4H-SiC(000-1) with one H on each top C atom, after adsorbing 6.1 H per nm², reaction 1/2 H2(g) → H(surface), 0.98 nm² cell
functional: RPBE//r2SCAN+rVV10
remark: r2SCAN+rVV10 missed its lab check on metals; a rebuilt layer, which a real surface needn't reach; on the hexagonally stacked one of this polytype's two terraces
average ΔE of reaction over the coverage range from zero to the present coverage: 0.18 eV
interval-averaged reaction energy (coverage from 4.1/nm² to the current coverage): -0.29 eV